DFT results

Within LDA, Ag3NbS4 (silver niobium sulfide) (P-43m) is found to have an elastic constant C44 of 9.89 GPa, a νH of 0.301, a longitudinal sound velocity vl (polycrystalline) of 3.514 km/s, a transverse wave speed cT in a polycrystalline solid of 1.875 km/s and a Debye characteristic temperature from elastic data of 213.8 K.

Within revPBE+D3(BJ), 4H-zinc sulfide (P63mc) (-4.5% biaxial strain in the (0001) plane) (remark: doubtful) is found to have an average of the two in-plane principal stresses (tension taken as positive) of -7.692 GPa.

Mn2CoNiP2 (Pmn21) (+4.5% biaxial strain in the (001) plane) was studied in MACE-MPA-0 (machine-learned potential), where its V/N equals 12.1 Å^3/atom.

Within LDA, TiTaGe2Si2 (F222) (-0.8% biaxial strain in the (001) plane) is found to have an a-axis length of 4.793 Å, a b of 8.277 Å, a c-axis lattice parameter of 8.706 Å, a ρ of 8.275 g/cm³, a ⟨dNN⟩ of 2.567 Å and a min. Ta–1NN distance of 2.597 Å.

Within LDA, ZrSi3O8 (P2/m) is found to have a frequency of the lowest Γ-point optical mode (negative values denote imaginary frequencies) of 148.8 cm^-1.

Within PBEsol, diamond (carbon) (+1.5% biaxial strain in the (001) plane) is found to have a ρ of 3.464 g/cm³, a ⟨dNN⟩ of 1.552 Å, a min. C–1NN distance of 1.552 Å, a maximum first-shell C–neighbour separation r_max of 1.552 Å and a strain along the (001) plane normal of -0.386 %. As measured, unstrained C (diamond, Fd-3m) has a density of 3.52 g/cm³ (CVD).

Within PBEsol, CaZrNi4Ge4 (C2/m) (+0.5% biaxial strain in the (100) plane) is found to have a density of electronic states g(E) within roughly 0.2 eV on either side of the Fermi level of 0.686 states/eV per atom, a ΔE vs. the undeformed cell of 0.227 meV per atom and an average of the two in-plane principal stresses (tension taken as positive) of 0.696 GPa.

Within LDA, GaIn2PAs2 (Imm2) is found to have a frequency of the lowest Γ-point optical mode (negative values denote imaginary frequencies) of 54.24 cm^-1.

HfZrNbN3 (P3m1) (+0.8% biaxial strain in the (0001) plane) was studied in PET-OMat-S (machine-learned potential), where its V/N equals 11.7 Å^3/atom.

Ca6Y2Co4O15 (calcium yttrium cobalt oxide) (C2) was studied in PBE+U, where its largest atomic spin magnetic moment equals 3.000 Bohr magnetons.

ZnNa4PAs (R3m) was studied in MACE-MPA-0 (machine-learned potential), where its B0 equals 28 GPa.

Within GFN1-xTB (tight binding), WS3 (tungsten trisulfide) (Pm-3m) is found to have a V/N of 25.4 Å^3/atom.

Within PET-MAD-S 1.6 (machine-learned potential), Al4NP3 (R3m) (remark: without LO-TO splitting) is found to have a highest-frequency Γ mode without LO–TO splitting of 706 cm^-1.

Within PBE, B2 RuV (+1% biaxial strain in the (001) plane) is found to have a frequency of the lowest Γ-point optical mode (negative values denote imaginary frequencies) of 61.37 cm^-1.

Pb3HfTi2O9 (Cmmm) was studied in LDA, where its conduction-band effective mass equals 0.68 m0.

Within r2SCAN, MgZn2Te3 (magnesium zinc telluride) (Cm) (+3% uniaxial strain along [100]) is found to have an a-axis length of 16.85 Å, a b of 4.369 Å, a c-axis lattice parameter of 10.39 Å, a ρ of 4.858 g/cm³, a ⟨dNN⟩ of 2.682 Å and a min. Mg–1NN distance of 2.752 Å.